DFT results

crystal  space group  functional  result
NpWO6  P4/nmm  derived from Berry phases for the Born charges (r2SCAN+U)  largest principal component of the Born dynamical charge on tungsten 5.29 e
orthorhombic BaBeC2N4  Pnma  r2SCAN+rVV10  ρ_calc 3.44 g/cc; energy of cohesion 5.90 eV/atom